Calculated properties

crystal  case  method  remark  result
oxygen vacancy near the HfO₂/Ge(001) interface  1.1 Å into the amorphous HfO2 from interface 2, the lower (001) face of Ge against HfO2, at a site bonded to 1 Ge + 1 Hf  HSE06  one site in one model; one charge is only metastable; includes a wider rearrangement of the stack; a nearby site is lower; a lower state of another sort isn't counted; not converged with the cell's size; this method missed its lab check  0/-2 trap level above the valence band edge of amorphous HfO₂ 3.43 eV; E_c − E(0/-2), amorphous HfO₂ 2.13 eV
interstitial H near the interface of amorphous HfO2 on amorphous Al2O3  1.1 Å into the amorphous Al2O3 from interface 1, bonded to 1 O at charge +1, bonded to 1 Al + 1 Hf at charge -1  HSE06  one site in one model; a metastable level; this method missed its lab check  0/-1 trap level above the valence band edge of amorphous HfO₂ 2.03 eV; E_c − E(0/-1), amorphous HfO₂ 3.53 eV; 0/-1 trap level above the valence band edge of amorphous Al₂O₃ 2.14 eV; E_c − E(0/-1), amorphous Al₂O₃ 3.30 eV